Simulation summary

compound; functional; B0 [GPa]
cubic trilithium antimonide; DFT-LDA; 37